| Crystal | Symmetry | Case | Method | net magnetization [μB per atom] |
|---|---|---|---|---|
| MnTeS2 | R-3m | -1% biaxial strain in the (0001) plane | HSE | 1.0 |
| GdCoPbSi$_{2}$ (gadolinium cobalt lead silicide) | C2 | - | HISS | 1.3 |